{"formula": "amorphous InGaZnO₄ with a low mass density of 4.75 g cm⁻³", "case": "O atom (neighbours Ga at 1.81 Å (which has 4 O), In at 2.12 Å (6 O), In at 2.15 Å (6 O); 1.58 Å from the defect) at an O vacancy (charge +2; the missing O was bonded to 3 In and 1 Ga; nearest metals In at 2.0 Å, Ga at 2.2 Å, In at 2.4 Å, In at 2.8 Å and Zn at 3.5 Å)", "xc": "r2SCAN", "remark": "such values missed their lab check; a learned potential made the glass", "¹⁷O quadrupole coupling constant (C_Q) [MHz]": 5.23, "quadrupolar asymmetry": 0.30}
{"formula": "La/Mo co-substituted Pca2₁ ZrO₂ (La on 6.25% of cation sites, Mo on 3.12% of cation sites)", "case": "fully relaxed (zero stress), one Zr₂₉La₂MoO₆₄ SQS realization, single ferroelectric domain, Voigt axes 1 ∥ long lattice vector and 3 ∥ P counted from fluorite", "xc": "r2SCAN+rVV10", "remark": "not checked against measurements", "piezoelectric coefficient e33 [C m⁻²]": -2.25, "piezoelectric coefficient e31 [C m⁻²]": -2.77, "piezoelectric coefficient e32 [C m⁻²]": -2.30, "piezoelectric coefficient e15 [C m⁻²]": -0.33, "piezoelectric coefficient e24 [C m⁻²]": 0.70}